Computed values

r2SCAN+rVV10 run on α-cristobalite SiO₂(101) surface with 4.9 single silanol groups per nm², band of the symmetric Mo-Cl stretch of Cl bonded to Mo (one mode per cell) at the reacting site before the step O-MoCl4* + AlMe3 → O-MoMeCl3* + AlMe2Cl (earlier: MoCl5 binds at O-H and loses Cl as HCl), 1.6 nm² cell (remark: such values missed their lab check in r2SCAN+rVV10) finished: harmonic wavenumber = 402 cm-1